## hexagonal La2O3 in P-3m1, Hf on La's site next to a vacancy of O, charge 0, spin 1/2, on the O site with 4 La at a mean 2.39 Å, about Cs symmetry, nucleus: La with 7 O at 2.36 to 2.69 Å, 3.9 Å from the atom with the most spin, mean of 2 alike
PBEsol on HSE06 geometries results
remark: hardly checked against measurements for such a metal; this charge is never the stable one; the orbital term is left out, and may be large; the isotropic part lacks core polarization
¹³⁹La isotropic hyperfine coupling constant: 6.61 MHz
b(¹³⁹La) (A∥ = a_iso + 2b): 0.43 MHz